Simulation summary

Formula & Space group & Theory & Result \\
\hline
Mo$_3$KS$_3$ & P6$_3$/m & HSE06 + SOC & Seebeck coefficient S of the undoped material at 300 K 0 uV/K; Seebeck coefficient S of the undoped material at 600 K -2 uV/K; Seebeck coefficient S of the undoped material at 900 K -2 uV/K \\
Pd$_2$Y$_5$Er$_2$Te$_2$ & Imm2 & DFT (r2SCAN) & vibrational Helmholtz energy A$_{vib}$ at 50 K 19 meV/atom; vibrational Helmholtz energy A$_{vib}$ at 100 K 12 meV/atom; vibrational Helmholtz energy A$_{vib}$ at 200 K -16 meV/atom; vibrational Helmholtz energy A$_{vib}$ at 298 K -56 meV/atom; vibrational Helmholtz energy A$_{vib}$ at 600 K -223 meV/atom; vibrational Helmholtz energy A$_{vib}$ at 1000 K -504 meV/atom \\